formula & space group & case & theory & result \\
\hline
2H-CuInO2 & P63/mmc & interstitial H & HSE06 hybrid DFT & (+/0) thermodynamic transition level above the valence band edge 0.69 eV; (+/0) thermodynamic transition level below the conduction band edge 0.99 eV \\
cinnabar (HgS) & P3221 & P on S's site & r2SCAN+rVV10 with HSE06 band edges & (0/-) thermodynamic transition level above the valence band edge 0.85 eV; (0/-) thermodynamic transition level below the conduction band edge 1.36 eV \\